Within vdW-DF-cx, LuC₂ (space group #139) (lattice parameters set to YC₂ values) is found to have a density of states within about 0.2 eV of the Fermi level of 0.251 states/eV per atom and a mean Fermi velocity of 9.575 10⁵ m/s.